ZnS [F-43m], Lomer edge dislocation, Burgers vector 1/2⟨110⟩, line along ⟨110⟩, glide plane (001), lowest core structure found, dipole array with cores 19 Å apart by HSE06 on r2SCAN geometries (remark: this method missed its lab check; the crystal between the cell's cores is strongly sheared) -> E_HOMO − E_VBM(bulk) over both dislocation cores, with bulk Eg = 3.38 eV 1.35 eV, lowest unoccupied state above the bulk valence band maximum, over both dislocation cores, for a bulk band gap of 3.38 eV 2.93 eV
CdTe [F-43m], 30° Shockley partial, Burgers vector 1/6⟨112⟩, line along ⟨110⟩, glide plane (111), core structure: glide set, unreconstructed, dipole array with cores 22 Å apart by dielectric-dependent r2SCAN hybrid on r2SCAN geometries (remark: the same calculation in HSE06 missed its lab check) -> E_HOMO − E_VBM(bulk) over both dislocation cores, with bulk Eg = 1.82 eV 0.39 eV, lowest unoccupied state above the bulk valence band maximum, over both dislocation cores, for a bulk band gap of 1.82 eV 1.75 eV
cubic boron nitride [F-43m, No. 216], 30° Shockley partials, Burgers vector b = 1/6⟨112⟩, ξ = ⟨110⟩, glide on (111), lowest-energy core configuration among those tried, dipole supercell, d_core–core = 12 Å by dielectric-dependent r2SCAN hybrid on r2SCAN geometries (remark: the same calculation in HSE06 missed its lab check; the cell has little or no gap, so it may not be converged; an electronic state is unsure; bands overlap or are partly filled) -> E_HOMO − E_VBM(bulk) over both dislocation cores, with bulk Eg = 6.68 eV 2.24 eV, lowest unoccupied state above the bulk valence band maximum, over both dislocation cores, for a bulk band gap of 6.68 eV 2.57 eV
C [Fd-3m], Frank partial of interstitial type, Burgers vector 1/3⟨111⟩, line along ⟨110⟩, fault plane (111), core structure: 5/7 ring, with every atom fourfold, dipole array with cores 13 Å apart by dielectric-dependent r2SCAN hybrid on r2SCAN geometries (remark: the same calculation in HSE06 missed its lab check) -> highest occupied electronic state referenced to the bulk valence band edge (bulk Eg = 5.59 eV) 0.14 eV, lowest unoccupied level relative to the bulk VBM (bulk band gap 5.59 eV) 4.52 eV
cubic boron arsenide [F-43m, No. 216], undissociated screw dislocation, Burgers vector 1/2⟨110⟩, line along ⟨110⟩, core structure: glide set, reconstructed with a double period, dipole array with cores 17 Å apart by dielectric-dependent r2SCAN hybrid on r2SCAN geometries (remark: the same calculation in HSE06 missed its lab check) -> highest occupied electronic state referenced to the bulk valence band edge (bulk Eg = 1.9 eV) 0.13 eV, lowest unoccupied level relative to the bulk VBM (bulk band gap 1.9 eV) 1.28 eV
cubic gallium(III) phosphide [F-43m, No. 216], undissociated screw dislocation, Burgers vector 1/2⟨110⟩, line along ⟨110⟩, core structure: glide set, reconstructed with a double period, dipole array with cores 19 Å apart by dielectric-dependent r2SCAN hybrid on r2SCAN geometries (remark: the same calculation in HSE06 missed its lab check) -> highest occupied electronic state referenced to the bulk valence band edge (bulk Eg = 2.35 eV) 0.17 eV, lowest unoccupied level relative to the bulk VBM (bulk band gap 2.35 eV) 1.91 eV
ZnSe [F-43m], perfect 60° dislocation, Burgers vector 1/2⟨110⟩, line along ⟨110⟩, glide plane (111), lowest core structure found, dipole array with cores 19 Å apart by dielectric-dependent r2SCAN hybrid on r2SCAN geometries (remark: the same calculation in HSE06 missed its lab check; the cell has little or no gap, so it may not be converged) -> E_HOMO − E_VBM(bulk) over both dislocation cores, with bulk Eg = 2.83 eV 0.53 eV, lowest unoccupied state above the bulk valence band maximum, over both dislocation cores, for a bulk band gap of 2.83 eV 0.82 eV
cubic aluminum arsenide [F-43m, No. 216], undissociated screw dislocation, Burgers vector 1/2⟨110⟩, line along ⟨110⟩, core structure: shuffle set, in the middle of a six-membered ring, dipole array with cores 20 Å apart by DFT-r2SCAN (remark: the same calculation in HSE06 missed its lab check) -> highest occupied electronic state referenced to the bulk valence band edge (bulk Eg = 1.81 eV) 0.25 eV, lowest unoccupied level relative to the bulk VBM (bulk band gap 1.81 eV) 1.66 eV
hexagonal indium(III) nitride [P6_3mc, No. 186], non-dissociated basal ⟨a⟩ screw dislocation, Burgers vector 1/3⟨11-20⟩, line along ⟨11-20⟩, core structure: shuffle set, in the middle of a six-membered ring, dipole array with cores 17 Å apart by HSE06 on r2SCAN geometries (remark: this method missed its lab check; the cell has little or no gap, so it may not be converged) -> highest occupied electronic state referenced to the bulk valence band edge (bulk Eg = 0.68 eV) 0.11 eV, lowest unoccupied level relative to the bulk VBM (bulk band gap 0.68 eV) 0.56 eV
cubic silicon [Fd-3m, No. 227], undissociated screw dislocation, 1/2⟨110⟩ dislocation, line along ⟨110⟩, most stable core structure found, dipole array with a core–core distance of 19 Å by HSE06 on r2SCAN geometries (remark: this method missed its lab check) -> highest occupied electronic state referenced to the bulk valence band edge (bulk Eg = 1.15 eV) 0.19 eV, lowest unoccupied level relative to the bulk VBM (bulk band gap 1.15 eV) 1.00 eV
AlN [P63mc], threading edge (a-type) dislocation, Burgers vector 1/3⟨11-20⟩, line along [0001], glide plane (1-100), core structure: 4 ring, dipole array with cores 18 Å apart by dielectric-dependent r2SCAN hybrid on r2SCAN geometries (remark: the same calculation in HSE06 missed its lab check) -> highest occupied electronic state referenced to the bulk valence band edge (bulk Eg = 6.64 eV) 0.51 eV, lowest unoccupied level relative to the bulk VBM (bulk band gap 6.64 eV) 5.84 eV
cubic indium(III) arsenide [F-43m, No. 216], Lomer dislocation, Burgers vector 1/2⟨110⟩, line along ⟨110⟩, glide plane (001), core structure: 5/7 ring, dipole array with cores 21 Å apart by LAK on r2SCAN geometries (remark: the same calculation in HSE06 missed its lab check; the cell has little or no gap, so it may not be converged; the crystal between the cell's cores is strongly sheared; bands overlap or are partly filled) -> E_HOMO − E_VBM(bulk) over both dislocation cores, with bulk Eg = 0.26 eV 0.29 eV, lowest unoccupied state above the bulk valence band maximum, over both dislocation cores, for a bulk band gap of 0.26 eV 0.29 eV